DFT results

r2SCAN+SOC gives Ge$_2$PbSnTi$_4$ (P2/m) a formation energy per atom of -0.3 eV/atom. HSE06 predicts that Co$_4$InNi$_5$ (P4/mmm) (remark: doubtful: the cell isn't fully relaxed) has a formation energy per atom of -0.1 eV/atom. r2SCAN+D3(BJ) predicts that AsIn$_6$N$_4$P (P3m1) (remark: doubtful: it includes the strain energy of another functional's geometry) has a formation energy per atom of -0.1 eV/atom. PBEsol predicts that CsSnI2Br (Pmmm) has a formation energy per atom of -1.2 eV/atom.